Calculated properties

When B on Ge's site next to N on Ge's site in diamond-cubic Ge in Fd-3m (at the measured lattice, charge 0, C3v symmetry, local vibrational mode: the highest of 3, 2-fold degenerate) is calculated with r²SCAN, the share of the mode's kinetic energy (on the defect's B) is 0.92, the share of the mode's kinetic energy (on a Ge 2.08 Å from the defect's B, the highest in share of 3 such) is 0.03, the share of the mode's kinetic energy (on a Ge 2.08 Å from the defect's B, the 2nd highest in share of 3 such) is 0.03 and the share of the mode's kinetic energy (on a Ge 2.08 Å from the defect's B, the 3rd highest in share of 3 such) is 0.03.

When Si-site Be paired with Si-site B in 4H-CSi in P6₃mc (4H polytype, charge -1, C1 symmetry, local vibrational mode: the highest of 3, mainly a stretch of C-B) is calculated with r²SCAN (remark: may lie within the host's longitudinal optical band), the share of the mode's kinetic energy (on the defect's B) is 0.43, the share of the mode's kinetic energy (on a C 1.60 Å from the defect's B) is 0.38, the share of the mode's kinetic energy (on a C 1.72 Å from the defect's B) is 0.04, the share of the mode's kinetic energy (on a C 1.71 Å from the defect's B) is 0.03 and the angle of the motion from the c axis (for the defect's B) is 62 degrees.

When B on Ga's site next to Mn on Ga's site in wurtzite GaN in P63mc (charge 0, C1 symmetry, local vibrational mode: the 4th highest of 9, mostly of atoms other than the defect's B, in a phonon gap) is calculated with r²SCAN, the share of the mode's kinetic energy (on a nearby N, the highest in share of 3 such) is 0.17, the share of the mode's kinetic energy (on an N 1.66 Å from the defect's B) is 0.15, the share of the mode's kinetic energy (on an N 1.62 Å from the defect's B) is 0.14, the share of the mode's kinetic energy (on a nearby N, the 2nd highest in share of 3 such) is 0.12, the share of the mode's kinetic energy (on a nearby N, the 3rd highest in share of 3 such) is 0.12 and the share of the mode's kinetic energy (on an N 1.68 Å from the defect's B) is 0.04.

We ran r²SCAN on P-site O paired with In-site Mg in ZB InP (charge 0, C3v symmetry, local vibrational mode: the 3rd highest of 4, shared by the defect's Mg and O, in a phonon gap) and found that its share of the mode's kinetic energy (on an In 2.37 Å from the defect's O, the 2nd highest in share of 3 such) is 0.03, its share of the mode's kinetic energy (on an In 2.37 Å from the defect's O, the 3rd highest in share of 3 such) is 0.03 and its angle of the motion from a ⟨111⟩ direction (for the defect's Mg) is 2 degrees.

We ran r²SCAN on Si on Zr's site next to Si on Zr's site in monoclinic ZrO2 in P21/c (charge 0, C1 symmetry, local vibrational mode: the highest of 3) and found that its share of the mode's kinetic energy (on the defect's Si with the shorter distance to its nearest O) is 0.43, its share of the mode's kinetic energy (on an O 1.65 Å from the defect's Si, the higher in share of 2 such) is 0.22, its share of the mode's kinetic energy (on an O 1.65 Å from the defect's Si, the lower in share of 2 such) is 0.14 and its share of the mode's kinetic energy (on an O 1.66 Å from the defect's Si) is 0.12.